DFT results

Within r²SCAN-D4/SMD//B3LYP-D4, Ge–Si bond oxidation by aqueous H$_{2}$O$_{2}$/NH$_{3}$ in the GeH$_{2}$(SiH$_{3}$)-SiH$_{3}$ cluster model of SiGe (3 further explicit waters, etchant at 1 mol/L, its parts already together, an alternative to the lowest path found, multistep oxidation) (remark: this method missed its lab check; ωB97M-V's barriers for Ge and SiGe are far above those from measured etch rates) is found to have an effective activation Gibbs energy at 25 °C (maximum rise above the lowest preceding minimum, reactants included) of 52.9 kJ/mol.